crystal	functional	remark	result
one Al atom on free-standing monolayer h-BN with a six-atom hole (one ring) whose 6 rim atoms each carry one H	r2SCAN+rVV10	not checked against measurements	energy barrier for passing through the monolayer from the landing site 1.00 eV
single Cr atom on freestanding InSe monolayer with one Se vacancy in the top Se layer	r2SCAN+rVV10	not checked against measurements; a trap on the path costs more to leave; from below, a trap on the path costs more to leave	through-layer migration barrier for an atom landing on the upper face, relative to its landing site 0.78 eV; E_a for penetration of the sheet from below, from the landing site 0.27 eV
one Ti atom on free-standing pristine monolayer 1H-MoS2, at 6% biaxial tension	r2SCAN+rVV10	not checked against measurements; may not be converged; a trap on the path costs more to leave; the highest hop lies on one face, not in the crossing	energy barrier for passing through the monolayer from the landing site 0.56 eV
single strontium adatom on suspended monolayer PtSe₂ (1T polytype) without defects	HSE06+rVV10 on r2SCAN+rVV10 geometries	not checked against measurements; may not be converged	energy barrier for passing through the monolayer from the landing site 3.34 eV
Sn adatom on a free-standing 1H-MoS₂ monolayer with two neighbouring V_S2 column vacancies, top and bottom S missing in each	HSE06+rVV10 on r2SCAN+rVV10 geometries	not checked against measurements	energy barrier for passing through the monolayer from the landing site 1.84 eV
single Pd atom on suspended h-BN monolayer with a tetravacancy centred on one N whose 6 edge atoms are substituted by O	RPBE on r2SCAN+rVV10 geometries	not checked against measurements	energy barrier for passing through the monolayer from the landing site 0.23 eV
one Sn atom on free-standing graphene with a divacancy whose 4 rim atoms each carry one H	r2SCAN+rVV10	not checked against measurements	energy barrier for passing through the monolayer from the landing site 2.89 eV
single copper adatom on suspended monolayer PtS₂ (1T polytype) without defects	rev-vdW-DF2 on r2SCAN+rVV10 geometries	not checked against measurements	energy barrier for passing through the monolayer from the landing site 2.26 eV
one Na atom on free-standing monolayer 1H-MoS2 with two neighbouring S vacancies in the upper face	RPBE on r2SCAN+rVV10 geometries	not checked against measurements	through-layer migration barrier for an atom landing on the upper face, relative to its landing site 6.73 eV; E_a for penetration of the sheet from below, from the landing site 6.48 eV
one W atom on free-standing monolayer h-BN with a six-atom hole (one ring) whose 6 rim atoms each carry one H	RPBE on r2SCAN+rVV10 geometries	not checked against measurements; the top is a crossing of two electronic states; a trap on the path costs more to leave; assumes that the spin changes freely	energy barrier for passing through the monolayer from the landing site 0.22 eV
single Ni atom on suspended single-layer 1T-PtSe₂ with one V_Se in the top face	HSE06+rVV10 on r2SCAN+rVV10 geometries	not checked against measurements	through-layer migration barrier for an atom landing on the upper face, relative to its landing site 1.27 eV
single Cu atom on suspended single-layer 1T-HfS₂ with one V_S in the top face	RPBE on r2SCAN+rVV10 geometries	not checked against measurements	through-layer migration barrier for an atom landing on the upper face, relative to its landing site 1.88 eV; E_a for penetration of the sheet from below, from the landing site 0.89 eV
isolated Ti atom on suspended single-layer h-BN with a V_B defect whose 3 nearest-neighbour atoms are replaced by O	RPBE on r2SCAN+rVV10 geometries	not checked against measurements	energy barrier for passing through the monolayer from the landing site 2.20 eV
single sodium adatom on suspended monolayer PtSe₂ (1T polytype) without defects	rev-vdW-DF2 on r2SCAN+rVV10 geometries	not checked against measurements	energy barrier for passing through the monolayer from the landing site 3.79 eV
single Sn atom on bicrystalline freestanding monolayer h-BN, 21.8° tilt boundary, 5-7 ring structure with B-B bonds	r2SCAN+rVV10	not checked against measurements	through-layer migration barrier for an atom landing on the upper face, relative to its landing site 5.93 eV; E_a for penetration of the sheet from below, from the landing site 5.78 eV
single Cr atom on suspended single-layer 1T-HfS₂ with one V_S in the top face	r2SCAN+rVV10	not checked against measurements; assumes that the spin changes freely	through-layer migration barrier for an atom landing on the upper face, relative to its landing site 2.07 eV; E_a for penetration of the sheet from below, from the landing site 2.07 eV
Li adatom on substrate-free graphene with a 5/7-ring tilt grain boundary of misorientation 21.8°	RPBE on r2SCAN+rVV10 geometries	not checked against measurements	energy barrier for passing through the monolayer from the landing site 3.50 eV
single Cr atom on freestanding graphene with a double vacancy	HSE06+rVV10 on r2SCAN+rVV10 geometries	not checked against measurements; leaving the opening costs more	energy barrier for passing through the monolayer from the landing site 0.43 eV
single In atom on free-standing monolayer 1H-MoS₂ with a V_MoS3 vacancy complex (one Mo and three neighbouring S, cut from the upper face)	rev-vdW-DF2 on r2SCAN+rVV10 geometries	not checked against measurements; leaving the opening costs more	through-layer migration barrier for an atom landing on the upper face, relative to its landing site 0.78 eV; E_a for penetration of the sheet from below, from the landing site 0.78 eV
single Ta atom on freestanding 1H-phase WSe₂ monolayer with two Se vacancies on opposite faces at nearest sites	RPBE on r2SCAN+rVV10 geometries	not checked against measurements; leaving the opening costs more	energy barrier for passing through the monolayer from the landing site 2.38 eV
one hafnium atom on a free-standing graphene sheet with a four-atom vacancy (a carbon atom and its three bonded neighbours removed)	HSE06+rVV10 on r2SCAN+rVV10 geometries	not checked against measurements; leaving the opening costs more	energy barrier for passing through the monolayer from the landing site 0.26 eV
Ag adatom on freestanding perfect graphene, biaxially stretched by 4%	RPBE on r2SCAN+rVV10 geometries	not checked against measurements	energy barrier for passing through the monolayer from the landing site 10.12 eV
single Sn atom on suspended single-layer 1T-HfS₂ with one V_S in the top face	RPBE on r2SCAN+rVV10 geometries	not checked against measurements; assumes that the spin changes freely	through-layer migration barrier for an atom landing on the upper face, relative to its landing site 3.89 eV; E_a for penetration of the sheet from below, from the landing site 2.74 eV
one Sb atom on free-standing pristine hexagonal bilayer SiO2	rev-vdW-DF2 on r2SCAN+rVV10 geometries	not checked against measurements; the top is a crossing of two electronic states; assumes that the spin changes freely	energy barrier for passing through the monolayer from the landing site 2.58 eV